Fe6 cluster on freestanding monolayer MoS₂ with one in 16 top S atoms missing, lowest-lying isomer found, unreacted with the support by r2SCAN+rVV10 (remark: this method missed its lab check) → energy per atom relative to the bulk metal 1.49 eV, binding energy per atom against free atoms (positive if bound) 3.39 eV
adsorbed 6-atom Co cluster on hydroxylated monoclinic-phase HfO₂(-111) carrying 2.3 terminal and 2.3 bridging OH per nm², lowest-lying isomer found, unreacted with the support by r2SCAN+rVV10 (remark: this method missed its lab check; rests on an intact structure that is metastable against reacting with the surface; the reference is hcp Co, though this method puts fcc lower) → energy per atom relative to the bulk metal 1.80 eV
Pd_6 cluster on a 1T-SnS₂ monolayer, lowest-lying isomer found, unreacted with the support by r2SCAN+rVV10 (remark: this method missed its lab check; a larger cell may hold a lower, longer shape; rests on an intact structure that is metastable against reacting with the surface; this method wrongly makes the bulk metal magnetic; the flat form isn't level) → energy per atom relative to the bulk metal 1.06 eV